DFT results

[r2SCAN shifted to the HSE06 gap] Nb4O5 in P42/nmc, tetragonal: calculated offset of the absorption onset above the band gap = 0.08 eV, optical absorption edge at 10 μm⁻¹ (direct transitions only) = 1.18 eV, coefficient of direct absorption for 589 nm light = 25 per μm, ideal solar cell efficiency for a 0.5 μm thick absorber with direct absorption only = 27.5 %
[r2SCAN shifted to the HSE06 gap] PbMgS2 in R-3m, rhombohedral: calculated offset of the absorption onset above the band gap = 1.34 eV, optical absorption edge at 10 μm⁻¹ (direct transitions only) = 3.16 eV, coefficient of direct absorption for 589 nm light = 0.33 per μm, ideal solar cell efficiency for a 0.5 μm thick absorber with direct absorption only = 7.2 %
[r2SCAN shifted to the HSE06 gap] Na4CoIr3S8 in R-3m, rhombohedral: calculated offset of the absorption onset above the band gap = 0.04 eV, optical absorption edge at 10 μm⁻¹ (direct transitions only) = 2.41 eV, coefficient of direct absorption for 589 nm light = 6.4 per μm, ideal solar cell efficiency for a 0.5 μm thick absorber with direct absorption only = 26.9 %
[r2SCAN shifted to the HSE06 gap] AgCuMgF6 in P-31c, trigonal: calculated offset of the absorption onset above the band gap = 0.00 eV, optical absorption edge at 10 μm⁻¹ (direct transitions only) = 1.33 eV
[r2SCAN+rVV10 shifted to the HSE06 gap] K2LiTe2 in C2/m, monoclinic: calculated offset of the absorption onset above the band gap = 0.24 eV, optical absorption edge at 10 μm⁻¹ (direct transitions only) = 2.33 eV, coefficient of direct absorption for 589 nm light = 0.00 per μm, ideal solar cell efficiency for a 0.5 μm thick absorber with direct absorption only = 15.7 %
[r2SCAN+U+rVV10 shifted to the HSE06 gap] HgInVCl6 in C2: calculated offset of the absorption onset above the band gap = 0.05 eV, optical absorption edge at 10 μm⁻¹ (direct transitions only) = 1.45 eV, coefficient of direct absorption for 589 nm light = 0.00 per μm, ideal solar cell efficiency for a 0.5 μm thick absorber with direct absorption only = 15.9 %
[r2SCAN+rVV10 shifted to the HSE06 gap] zirconium disulfide (ZrS2) in R-3m, rhombohedral: calculated offset of the absorption onset above the band gap = 0.95 eV, optical absorption edge at 10 μm⁻¹ (direct transitions only) = 2.67 eV, coefficient of direct absorption for 589 nm light = 0.00 per μm, ideal solar cell efficiency for a 0.5 μm thick absorber with direct absorption only = 6.7 %
[r2SCAN+rVV10 shifted to the HSE06 gap] Rb2La2CeS6 in C2/m: calculated offset of the absorption onset above the band gap = 0.16 eV, optical absorption edge at 10 μm⁻¹ (direct transitions only) = 2.90 eV, coefficient of direct absorption for 589 nm light = 0.00 per μm, ideal solar cell efficiency for a 0.5 μm thick absorber with direct absorption only = 8.7 %
[r2SCAN+rVV10 shifted to the HSE06 gap] Ag(HF2)2F2 in C2/m, monoclinic: calculated offset of the absorption onset above the band gap = 0.07 eV, optical absorption edge at 10 μm⁻¹ (direct transitions only) = 2.74 eV, coefficient of direct absorption for 589 nm light = 0.00 per μm, ideal solar cell efficiency for a 0.5 μm thick absorber with direct absorption only = 7.6 %
[r2SCAN shifted to the HSE06 gap] tritin tetroxide (Sn3O4) in P42/mbc, tetragonal: calculated offset of the absorption onset above the band gap = 0.10 eV, optical absorption edge at 10 μm⁻¹ (direct transitions only) = 3.09 eV, coefficient of direct absorption for 589 nm light = 0.00 per μm, ideal solar cell efficiency for a 0.5 μm thick absorber with direct absorption only = 12.4 %
[r2SCAN shifted to the HSE06 gap] Ag2SiP2 in I-42d, tetragonal: calculated offset of the absorption onset above the band gap = 1.37 eV, optical absorption edge at 10 μm⁻¹ (direct transitions only) = 2.47 eV, coefficient of direct absorption for 589 nm light = 1.2 per μm, ideal solar cell efficiency for a 0.5 μm thick absorber with direct absorption only = 5.3 %
[r2SCAN+rVV10 shifted to the HSE06 gap] Sr2Ge2Se5 in P21/c, monoclinic: calculated offset of the absorption onset above the band gap = 0.24 eV, optical absorption edge at 10 μm⁻¹ (direct transitions only) = 2.78 eV, coefficient of direct absorption for 589 nm light = 0.00 per μm, ideal solar cell efficiency for a 0.5 μm thick absorber with direct absorption only = 13.8 %
[r2SCAN shifted to the HSE06 gap] TlZnGaO4 in R3m, rhombohedral: calculated offset of the absorption onset above the band gap = 0.04 eV, optical absorption edge at 10 μm⁻¹ (direct transitions only) = 3.57 eV, coefficient of direct absorption for 589 nm light = 1.9 per μm, ideal solar cell efficiency for a 0.5 μm thick absorber with direct absorption only = 20.9 %
[r2SCAN+rVV10 shifted to the HSE06 gap] MnSb4SeS6 in C2/m: calculated offset of the absorption onset above the band gap = 0.14 eV, optical absorption edge at 10 μm⁻¹ (direct transitions only) = 1.53 eV, coefficient of direct absorption for 589 nm light = 33 per μm, ideal solar cell efficiency for a 0.5 μm thick absorber with direct absorption only = 28.2 %
[r2SCAN+rVV10 shifted to the HSE06 gap] SbSeF in P3m1, trigonal: calculated offset of the absorption onset above the band gap = 0.09 eV, optical absorption edge at 10 μm⁻¹ (direct transitions only) = 2.70 eV, coefficient of direct absorption for 589 nm light = 2.6 per μm, ideal solar cell efficiency for a 0.5 μm thick absorber with direct absorption only = 27.8 %
[r2SCAN+U shifted to the HSE06 gap] α-manganese pyrovanadate in P-1, triclinic: calculated offset of the absorption onset above the band gap = 0.06 eV, optical absorption edge at 10 μm⁻¹ (direct transitions only) = 2.46 eV, coefficient of direct absorption for 589 nm light = 0.00 per μm, ideal solar cell efficiency for a 0.5 μm thick absorber with direct absorption only = 17.1 %